{"compound": "Ti3GeO8", "space_group": "P4122", "method": "an optimally tuned hybrid (PBE-based)", "tuned short-range exact-exchange mixing parameter [%]": 24.9, "spread of the Wannier function used for tuning [Å²]": 0.95}
{"compound": "trigonal Ti₂InSnC", "space_group": "P3m1", "method": "DFT-r2SCAN", "mass per unit volume [g cm⁻³]": 6.63, "decomposition energy ΔE_d (compound minus competing phases) [meV atom⁻¹]": 164, "cohesive energy [eV/atom]": 5.00, "N(E_F) [per eV per atom]": 0.54}
{"compound": "monoclinic Ba₃Fe₂Ta₆O₂₁", "space_group": "C2/c", "method": "a search for hops corrected in HSE06 (with a learned potential, which alone relaxed some or all structures)", "HSE06 3D percolation barrier for interstitial H migration [eV]": 0.90}
{"compound": "tetragonal Ba₈O₇(O₂)", "space_group": "I4/mmm", "method": "DFT-r2SCAN", "mass per unit volume [g cm⁻³]": 5.87, "decomposition energy ΔE_d (compound minus competing phases) [meV atom⁻¹]": 30, "cohesive energy [eV/atom]": 5.07}
{"compound": "tetragonal Ca₂Cd₂ZrSi₃O₁₂", "space_group": "I4₁/acd", "method": "DFT-HSE06", "computed band gap [eV]": 4.20}
{"compound": "rhombohedral Ni₅O₈", "space_group": "R3̄m", "method": "r²SCAN+U", "mass per unit volume [g cm⁻³]": 5.25, "decomposition energy ΔE_d (compound minus competing phases) [meV atom⁻¹]": 59}
{"compound": "triclinic Ge₅O₈(OH)₄", "space_group": "P1̄", "method": "DFT-HSE06", "computed band gap [eV]": 4.12}
{"compound": "rhombohedral PbSn₇Te₈", "space_group": "R3m", "method": "r²SCAN+rVV10", "mass per unit volume [g cm⁻³]": 6.62, "decomposition energy ΔE_d (compound minus competing phases) [meV atom⁻¹]": 4, "cohesive energy [eV/atom]": 3.27}
{"compound": "tetragonal LiBeGaAs₂", "space_group": "P4̄m2", "method": "DFT-r2SCAN", "mass per unit volume [g cm⁻³]": 4.53, "decomposition energy ΔE_d (compound minus competing phases) [meV atom⁻¹]": 38, "cohesive energy [eV/atom]": 3.28}
{"compound": "cubic Ni₂MnO₃", "space_group": "Fm3̄m", "method": "DFT-HSE06", "E_form [eV/atom]": -1.59}
{"compound": "trigonal NiAg₂In₆", "space_group": "P3̄m1", "method": "DFT-r2SCAN", "E_form [eV/atom]": -0.10}
{"compound": "rhombohedral YTa₃C₄", "space_group": "R3̄m", "method": "DFT-PBEsol", "volume per atom [Å3/atom]": 11.8}
{"compound": "molybdenum trioxide-II (001) surface", "method": "DFT-PBEsol", "ionization potential [eV]": 8.48, "expt.": "MoO3 (Pnma): ionisation energy 9.5 eV"}
{"compound": "Zr15GeO32", "space_group": "P1", "system": "neutral O vacancy, O-rich", "method": "DFT-r2SCAN", "formation energy [eV]": 4.44}
{"compound": "rhombohedral YCu₈ (0001) surface", "space_group": "R3̄m", "method": "DFT-r2SCAN", "surface formation energy [J/m^2]": 1.36}
{"compound": "trigonal silicon carbide", "space_group": "P3̄m1", "method": "DFT-r2SCAN", "E_form [eV/atom]": -0.10, "expt.": "SiC (phase not stated): formation enthalpy -65.3 kJ/mol (298 K)"}
{"compound": "α-Sr3(PO4)2", "space_group": "R-3m", "method": "DFT-HSE06", "magnetic moment per atom [μB per atom]": 0.00}
{"compound": "monoclinic Se₂S₇", "space_group": "C2", "system": "As_Se", "method": "the study of a defect (r²SCAN+rVV10, against HSE06's band edges)", "formation energy of the defect with the Fermi level at mid-gap, under growth conditions that favour it [eV]": 1.17}
{"compound": "hexagonal CaTi₂MoN₄", "space_group": "P6₃/mmc", "method": "DFT-r2SCAN", "bulk modulus B [GPa]": 246}
{"compound": "trigonal dysprosium oxysulfide", "space_group": "P3̄m1", "method": "DD-r²SCANH", "remark": "4f levels left out", "computed band gap [eV]": 4.77}
{"compound": "tetragonal V₇Mn₆Fe₂ (116) surface", "space_group": "I4/mmm", "method": "DFT-r2SCAN", "surface formation energy [J/m^2]": 2.56}
{"compound": "orthorhombic BaAu₂SnSe₄", "space_group": "I222", "method": "DFT-r2SCAN", "E_form [eV/atom]": -0.83}
{"compound": "Ba3Sr4IClF12", "space_group": "P-6", "method": "DFT-r2SCAN", "magnetic moment per atom [μB per atom]": 0.00}
{"compound": "trigonal La₃Al₈C₈ (022̄1) surface", "space_group": "P3̄m1", "method": "DFT-r2SCAN", "surface formation energy [J/m^2]": 1.24}
{"compound": "monoclinic Nb₂Mo₃O₁₄", "space_group": "Cm", "system": "no spin", "method": "r²SCAN+rVV10", "mass per unit volume [g cm⁻³]": 4.61, "cohesive energy [eV/atom]": 6.13}
{"compound": "MgCd3O4", "space_group": "Cmmm", "method": "the study of doping limits (r²SCAN, against HSE06's band edges)", "E_pin(p-type) − E_VBM [eV]": 0.31, "n-type doping limit (E_CBM − E_F) [eV]": -1.01}
{"compound": "Ti3TaNbC4N", "space_group": "Cm", "system": "dilute Cu solute", "method": "DFT-r2SCAN", "solution energy of Cu [eV]": 3.04, "heat of solution of copper at its solubility limit [eV]": 3.04, "change in crystal volume on incorporating a single copper impurity [Å3]": -0.4}
{"compound": "monoclinic Ba₄Ge₃O₁₀", "space_group": "P2/c", "method": "DFT-r2SCAN", "mass per unit volume [g cm⁻³]": 5.41, "cohesive energy [eV/atom]": 5.38}
{"compound": "orthorhombic BiScO₄", "space_group": "Cmmm", "method": "r²SCAN+rVV10", "magnetic moment per atom [μB per atom]": 0.00}
{"compound": "tetragonal WGe", "space_group": "P4/nmm", "method": "DFT-r2SCAN", "volume per atom [Å3/atom]": 15.2}
{"compound": "cubic Rh₂ZnGe", "space_group": "Fm3̄m", "method": "DFT-r2SCAN", "volume per atom [Å3/atom]": 13.5}
{"compound": "tetragonal BaYAc₂SbTe₃", "space_group": "P4/mmm", "method": "r²SCAN+rVV10", "modulus of elasticity in shear [GPa]": 27, "Young's modulus (Y) [GPa]": 68}